Simulation summary

HF-induced Ge–O bond scission in GeF3-OSi(OH)3 (a cluster representing germanium silicate) in water, 3 further explicit waters, etchant at 1 mol/L, associative path by ωB97M-V/SMD//B3LYP-D4 (remark: this method missed its lab check) → electronic energy of the fourth transition state relative to the separated reactants (Ge-O breaks and H transfer) -85.6 kJ/mol, electronic energy of the product complex relative to the separated reactants -128.8 kJ/mol
Si–Si bond-breaking reaction between HF2⁻ and SiF3-Si(SiH3)2GeH3, a cluster model for SiGe, in water, 3 further explicit waters, etchant at 1 mol/L, associative path by ωB97M-V/SMD//B3LYP-D4 (remark: this method missed its lab check) → electronic energy of the fourth transition state relative to the separated reactants (H transfer) -69.6 kJ/mol, electronic energy of the product complex relative to the separated reactants -215.5 kJ/mol